Computed values

[r2SCAN+rVV10] iPrOH adsorbed on α-quartz SiO2(0001) with 9.7 geminal silanols per nm², adsorbed as the whole molecule, 0.70 per square nanometre: shortest donor-H-to-acceptor distance in O-H···O hydrogen bonds from the surface = 1.54 Å, largest adsorption-induced change in O-H bond length = 0.015 Å, largest adsorption-induced change in C-O bond length = 0.014 Å